When ordered Fr2KI1.5Cl1.5 in P-3m1 is calculated with TPSS (remark: doubtful: it includes the strain energy of another functional's geometry), the formation energy referenced to the P-3m1 phases of Fr2KI3 and Fr2KCl3 is 14.04 meV/atom.